Calculated properties

| Crystal | Symmetry | Theory | Crystallographic density Dx [g/cm3] | Formation energy with respect to competing phases [meV atom⁻¹] | Cohesion energy [eV per atom] | DOS(EF) [per eV per atom] |
|---|---|---|---|---|---|---|
| tetragonal strontium osmium silicide (Sr2Os3Si3) | #129 | DFT-r2SCAN | 8.28 | -137 | 5.75 | 0.42 |